We ran r2SCAN, from the optical spectrum on HfW$_7$ (space group P4/mmm) and found that its intraband plasma frequency is 6.08 eV.